bare monoclinic-phase HfO$_{2}$ (-111) substrate, intact adsorbed CO, adsorption density 0.76 nm⁻² by r2SCAN on r2SCAN+rVV10 geometries -> shift of the vacuum level by the adsorbate (relative to the adsorbate-free surface) -0.18 eV